| Formula | Symmetry | Case | Functional | Remark | Result |
|---|---|---|---|---|---|
| NbReS₄ | P6̄m2 | at 1 GPa | rev-vdW-DF2 | - | near-Fermi-level density of states (DOS, window half-width ≈ 0.2 eV) 0.760 states/eV per atom |
| orthorhombic nickel germanide | - | - | LDA | - | near-Fermi-level density of states (DOS, window half-width ≈ 0.2 eV) 0.301 states/eV per atom |
| TaZrCN | P3m1 | +2.4% uniaxial strain along [1-100], other dimensions held | LDA+SOC | - | near-Fermi-level density of states (DOS, window half-width ≈ 0.2 eV) 0.711 states/eV per atom; ⟨v_F⟩ 2.940 10⁵ m/s |
| TaSnTe4 | - | sheet, +2% biaxial strain in its plane | PBE | doubtful | near-Fermi-level density of states (DOS, window half-width ≈ 0.2 eV) 0.321 states/eV per atom |